## Mg₅CoNi₂O₈ in P4/mmm
OFR2 results
remark: not the ground state; doubtful: it includes the strain energy of another functional's geometry
ΔHf: -2.04 eV per atom